Computed values

r2SCAN+SOC predicts that ZnSi23 (Pm-3n) has a r2SCAN gap with SOC of 0.85 eV.
r2SCAN+SOC gives PbGa12O19 (P63/mmc) a r2SCAN gap with SOC of 3.11 eV.
r2SCAN+SOC gives As2Se5 (Fdd2) a r2SCAN gap with SOC of 1.79 eV.
r2SCAN+SOC predicts that Rb2Cr2UO10 (P-1, No. 2) has a r2SCAN gap with SOC of 2.27 eV.
r2SCAN+SOC predicts that C10H19Br2N3 (P2_1, No. 4) has a r2SCAN gap with SOC of 3.22 eV.
r2SCAN+SOC gives Rb2GeS3 (C2/m, No. 12) a r2SCAN gap with SOC of 2.66 eV.
r2SCAN+SOC gives Cs4BiSbCl12 (I4_1/amd, No. 141) a r2SCAN gap with SOC of 0.72 eV.
r2SCAN+SOC predicts that Ag2Pb2US6 (C2/m, No. 12) has a r2SCAN gap with SOC of 0.50 eV.
r2SCAN+SOC gives C28H36S2 (P-1, No. 2) a r2SCAN gap with SOC of 2.78 eV.
r2SCAN+SOC gives K2AgMgBr5 (Cmc2_1, No. 36) a r2SCAN gap with SOC of 3.40 eV.
r2SCAN+SOC gives C14H26N4O8S (P1, No. 1) a r2SCAN gap with SOC of 5.01 eV.
r2SCAN+SOC gives zirconium sulphate (Zr(SO4)2) (Pnma, No. 62) a r2SCAN gap with SOC of 4.28 eV.
r2SCAN+SOC predicts that scheelite thorium germanate has a r2SCAN gap with SOC of 4.87 eV.
r2SCAN+SOC gives TlCdBrCl2 (Cmcm, No. 63) a r2SCAN gap with SOC of 3.03 eV.
r2SCAN+SOC gives CsKLiI3 (Cmcm, No. 63) a r2SCAN gap with SOC of 4.35 eV.
r2SCAN+SOC gives LaTaN3 (Cm, No. 8) a r2SCAN gap with SOC of 1.72 eV.